DFT results

* YRh2Ga2 [I4/mmm]: r2SCAN meta-GGA mean Bader charge (Y) 1.82 e, mean Bader charge (Rh) -0.91 e, mean Bader charge (Ga) 0.00 e
* Cu3Au [P6_3/mmc]: r2SCAN meta-GGA permittivity at 633 nm (ε1) -12, permittivity at 633 nm (ε2) 13
* NaGaSiF6 [P312]: r2SCAN shifted to the HSE06 gap onset of direct absorption at 1 per μm 6.32 eV, calculated onset above band gap 0.16 eV, onset of direct absorption at 10 per μm 6.37 eV, direct absorption at 589 nm 0.00 per μm, efficiency of an ideal solar cell 0.5 μm thick by direct absorption 0.0 %
* Ta6SnSb [Pm-3]: r2SCAN meta-GGA nearest neighbours (Ta–Ta) 2.63 Å, nearest neighbours (Ta–Sb) 2.95 Å, nearest neighbours (Ta–Sn) 2.96 Å
* La3RuAu [Pnma]: r2SCAN meta-GGA electrons per atom (filled shells, Au 5d) 9.6, band centre from the Fermi level (filled shells, Au 5d) -4.90 eV
* CrS2 [R3m]: HSE06 hybrid DFT calculated band gap 1.0 eV
* Ti5RhGa6 [Immm]: r2SCAN meta-GGA nearest neighbours (Rh–Ga) 2.71 Å, nearest neighbours (Ti–Ga) 2.73 Å, nearest neighbours (Ti–Ti) 2.77 Å
* Rb3Mg2I2Br5 [I4/mmm]: r2SCAN+rVV10 field gradient Vzz (Mg) -0.137 ×10²¹ V/m², field gradient's asymmetry (Mg) 0.00, quadrupole coupling size (Mg) 0.660 MHz, highest NQR line (Mg) 0.198 MHz, field gradient Vzz (I) 15.8 ×10²¹ V/m², field gradient's asymmetry (I) 0.00